When monoclinic Al2Ca3As4 (No. 15) is calculated with r²SCAN+rVV10, the formation energy is -1.15 eV atom⁻¹.
We ran r2SCAN meta-GGA on tetragonal GaInMg5 (No. 123) and found that its formation energy is -0.13 eV atom⁻¹.
When tetragonal V2BaTl4O8 (No. 88) is calculated with r2SCAN meta-GGA, the formation energy is -2.07 eV atom⁻¹.
When orthorhombic Rb2P2S6 (No. 71) is calculated with HSE06 hybrid DFT, the formation energy is -0.76 eV atom⁻¹.
We ran r2SCAN meta-GGA on KNbMoO6 (Cc) and found that its formation energy is -2.49 eV atom⁻¹.
We ran r2SCAN meta-GGA on orthorhombic CoNbP2 (No. 62) and found that its formation energy is -0.78 eV atom⁻¹.
We ran HSE06+D3 on orthorhombic Na2NH2Br (No. 35) and found that its formation energy is -0.84 eV atom⁻¹.
When cubic PtCa2 (No. 225) is calculated with r²SCAN+rVV10, the formation energy is -0.76 eV atom⁻¹.
When trigonal CdMg3CaB (No. 164) is calculated with r2SCAN meta-GGA, the formation energy is -0.07 eV atom⁻¹.
We ran r2SCAN meta-GGA on La2BN4 (C2/m) and found that its formation energy is -1.28 eV atom⁻¹.
We ran r2SCAN meta-GGA on tetragonal Pd2TbP2 (No. 129) and found that its formation energy is -0.97 eV atom⁻¹.
When rhombohedral NiCa (No. 166) is calculated with r2SCAN meta-GGA, the formation energy is -0.11 eV atom⁻¹.